First-principles data

We ran r²SCAN+rVV10 on an (100)-oriented 180° domain boundary in polar orthorhombic ZrO₂, space group Pca2_1 (with the tetragonal pattern reversed and the polar layers in register, strained across the polar axis by +1.5% along a and 0% along b) (remark: not checked against measurements) and found that its calculated band-gap energy (of a single domain, on the supercell's k-mesh) is 4.4 eV, its calculated band-gap energy (with the walls, on the supercell's k-mesh) is 4.1 eV, its VBM position relative to the single-domain VBM is 0.18 eV and its CBO relative to a single domain is -0.08 eV.

When Hf₀.₅Zr₀.₅O₂, tetragonal, S.G. P42/nmc, cation sites 6.25% Ge and 6.25% Ti (stress-free, one quasi-random Hf14Zr14Ge2Ti2O64 cell) is calculated with DFT (LDA) (remark: not checked against measurements; the tetragonal cell is distorted, and is tetragonal only on average; the atoms moved further after the cell was relaxed, which leaves some stress), the calculated band-gap energy (counting any defect levels) is 3.0 eV.

When rutile TiO₂ codoped with 2 Sb_Ti and 2 N_O per 8 f.u. (lowest arrangement found, stress-free, space group Imm2) is calculated with HSE06 on r²SCAN+rVV10 geometries (remark: not checked against measurements), the calculated band-gap energy is 2.6 eV.

We ran HSE06 on r²SCAN+rVV10 geometries on a rutile TiO₂/SnO₂ (001) superlattice (1 and 3 cation planes in turn, stress-free, space group Cmmm) (remark: not checked against measurements) and found that its calculated band-gap energy is 3.8 eV.

We ran hybrid DFT (HSE06) on Al₀.₇₅Sc₀.₂₅N (wurtzite), Mg content 4.17% and Si content 4.17% of cation sites (stress-free, one quasi-random Al32Sc12Si2Mg2N48 cell) (remark: this method missed its lab check) and found that its calculated band-gap energy (counting any defect levels) is 4.5 eV.

We ran HSE06 on r²SCAN+rVV10 geometries on Mg-doped wurtzite ZnO with Mg on 66.7% of cation sites ((0001) film at -3% biaxial strain, one quasi-random Mg32Zn16O48 cell, uniform polarization reversal through the layered hexagonal structure) and found that its calculated band-gap energy (at the transition state) is 4.0 eV.

We ran DFT (PBEsol) on Ga-doped wurtzite Al₀.₆₇Sc₀.₃₃N with Ga on 8.33% of cation sites ((0001) film at -1% biaxial strain, one quasi-random Al28Sc16Ga4N48 cell) (remark: the same calculation in HSE06 missed its lab check) and found that its calculated band-gap energy (counting any defect levels) is 3.4 eV.

When calcium and silicon co-doped zinc blende AlN, 25 at.% Ca and 25 at.% Si on the cation sublattice (stress-free, one quasi-random Al24Ca12Si12N48 cell) is calculated with DFT (PBEsol) (remark: the same calculation in HSE06 missed its lab check), the calculated band-gap energy (counting any defect levels) is 1.7 eV.